With r²SCAN, we obtain for rhombohedral ScHf₁₀N₁₂ (R3m) a net magnetic moment of 0.0 μB/atom.
With r²SCAN, we obtain for tetragonal SrIrSi (I4₁md) a net magnetic moment of 0.0 μB/atom.
With r²SCAN, we obtain for tetragonal Ca₂Cu (I4/mmm) a net magnetic moment of 0.0 μB/atom.
Calculations on tetragonal NaSiBO₄ (I4̄) with r²SCAN yield a net magnetic moment of 0.0 μB/atom.
Calculations on rhombohedral Ac₂PbSb (R3̄m) with r²SCAN yield a net magnetic moment of 0.0 μB/atom.
Calculations on ZnIn2Se4 (Pmm2) with r²SCAN yield a net magnetic moment of 0.0 μB/atom.
Calculations on monoclinic CdTeO₄ (P2/c) with r²SCAN+rVV10 yield a net magnetic moment of 0.0 μB/atom.
Calculations on Rh3TeS (P4mm) with r²SCAN yield a net magnetic moment of 0.0 μB/atom.
With r²SCAN, we obtain for triclinic Na₄Mg₃Sb₂O₁₀ (P1̄) a net magnetic moment of 0.0 μB/atom.
With r²SCAN, we obtain for spinel CuRh₂S₄ a net magnetic moment of 0.0 μB/atom.
With r²SCAN, we obtain for orthorhombic Ba(OH)₂·H₂O (Pmc2₁) a net magnetic moment of 0.0 μB/atom.
With r²SCAN, we obtain for orthorhombic InRhV₂O₈ (Pmma) a net magnetic moment of 0.0 μB/atom.
With r²SCAN+rVV10, we obtain for tetragonal AcAlN₂ (P4/nmm) a net magnetic moment of 0.0 μB/atom.
With GGA-PBE, we obtain for orthorhombic CsRh₂TlPb₅ (Cmmm) a net magnetic moment of 0.0 μB/atom.
With r²SCAN, we obtain for MgNi3B2 (P6222) a net magnetic moment of 0.0 μB/atom.
With r²SCAN, we obtain for monoclinic Rb₂MoO₄ a net magnetic moment of 0.0 μB/atom.
With r²SCAN, we obtain for tetragonal VO(AsO₄) (P4/n) a net magnetic moment of 0.0 μB/atom.
With r²SCAN+rVV10, we obtain for tetragonal ThP₂ (P4/nmm) a net magnetic moment of 0.0 μB/atom.
With r²SCAN, we obtain for tetragonal SmGa₂Al₂ (I4/mmm) (remark: 4f moments left out) a net magnetic moment of 0.0 μB/atom.
With GGA-PBEsol, we obtain for tetragonal La₂Sc₂Sn₂C (I4/mmm) a net magnetic moment of 0.0 μB/atom.
With r²SCAN+rVV10, we obtain for TlLuS2 (R3m) a net magnetic moment of 0.0 μB/atom.
Calculations on hexagonal CsTi₃Bi₅ (P6/mmm) with GGA-PBE yield a net magnetic moment of 0.0 μB/atom.
Calculations on orthorhombic TaNiAs (Pnma) with r²SCAN yield a net magnetic moment of 0.0 μB/atom.
With r²SCAN+rVV10, we obtain for orthorhombic CsLaSiS₄ (Pnma) a net magnetic moment of 0.0 μB/atom.